First-principles data

Task: estimate the r²SCAN+rVV10 result for unsupported single-layer h-BN containing one B monovacancy (V_B) with a single S atom on it (at its landing site).
Answer: harmonic wavenumber of the guest with the sheet held still (highest mode) 501 cm-1, harmonic wavenumber of the guest with the sheet held still (2nd highest mode) 490 cm-1 and harmonic wavenumber of the guest with the sheet held still (3rd highest mode) 339 cm-1